formula & case & theory & remark & result \\
\hline
Ti at the Σ9 (114)[1-10] symmetric tilt grain boundary in bcc Mo & substituting for Mo, 1.19 solute atoms per nm² & PBEsol + Landauer transport & the same calculation in r2SCAN missed its lab check on pure metals' clean boundaries; may not be converged & solute contribution to the specific grain boundary resistance -0.014 fΩ m²; specific resistance (resistance × area) 0.825 fΩ m²; ⟨R⟩, average electron reflection probability 51.2 %; area-normalised Landauer conductance, G/A 0.6200 ×10¹⁵ S/m² \\
interstitial N at the (10 $\bar{6}$ $\bar{4}$ 1)/(8 $\bar{6}$ $\bar{2}$ $\bar{9}$) asymmetric grain boundary (70°) of hcp Ru & site no. 16 of 130 in order of increasing energy from a machine-learning potential, 0.99 solutes per nm² & r2SCAN + Landauer transport & this method missed its lab check on pure metals' clean boundaries & solute contribution to the specific grain boundary resistance -0.013 fΩ m²; specific resistance (resistance × area) 0.747 fΩ m²; mean electron reflection probability for incidence from the (10 $\bar{6}$ $\bar{4}$ 1) grain 51.1 %; mean electron reflection probability for incidence from the (8 $\bar{6}$ $\bar{2}$ $\bar{9}$) grain 57.0 %; area-normalised Landauer conductance, G/A 0.7245 ×10¹⁵ S/m² \\